DFT results

Calculations on orthorhombic Mg3PdAu5Zn3 (Imm2) with SevenNet-0 (machine-learned potential) (remark: doubtful: it relaxed to a cell whose proportions differ from the given one's by over 8%) yield a K0 of 96 GPa.
Calculations on Ti2TaMo3 (P3m1) with EAM (force field) yield a K0 of 181 GPa.
With SevenNet-l3i5 (machine-learned potential), we obtain for rhombohedral TiCuNi4 (R3m) a K0 of 220 GPa.
With HSE06, we obtain for orthorhombic ordered In0.5Ga0.5As (Cmmm) a K0 of 59 GPa.
With PET-OMat-S (machine-learned potential), we obtain for ScAgHfS4 (Imma) a K0 of 70 GPa.
Calculations on triclinic Cu2C3S3 (P-1) with HSE06 yield a K0 of 52 GPa.
With PET-OMat-S (machine-learned potential), we obtain for hexagonal Zr6RuTeSe (P-6) a K0 of 109 GPa.
Calculations on monoclinic ordered Mg0.5Cd0.25Hg0.25Se0.25Te0.75 (Pm) with r²SCAN yield a K0 of 41 GPa.
With MACE-MPA-0 (machine-learned potential), we obtain for orthorhombic IrAl2 (Cmcm) a K0 of 171 GPa.
Calculations on orthorhombic SrPtSn3 (Fmm2) with PBEsol yield a K0 of 71 GPa.
Calculations on monoclinic Ni8CuAu (C2/m) with PET-OMat-S (machine-learned potential) yield a K0 of 186 GPa.
Calculations on hexagonal Fe7Co (P-6m2) with r²SCAN yield a K0 of 319 GPa.
With PET-MAD-S 1.6 (machine-learned potential), we obtain for monoclinic Ba2H2Br3Cl (Pm) a K0 of 27 GPa.
Calculations on Ti2MoGe2 (P4/mbm) with PBEsol yield a K0 of 172 GPa.
With PET-OMat-S (machine-learned potential), we obtain for orthorhombic SrCoRh4P2 (Immm) a K0 of 147 GPa.
Calculations on monoclinic ordered Al2Se0.5S2.5 (Cm) with PET-OMat-S+D3(BJ) (machine-learned potential) yield a K0 of 43 GPa.